{"compound": "CoC4N2H8O4", "space_group": "C2/m, #12", "system": "ultrathin sheet, 1 monolayer", "method": "HSE06+D3", "z_max − z_min of the atomic positions [Å]": 2.675, "lattice parameter a [Å]": 5.452, "b-axis length [Å]": 7.738}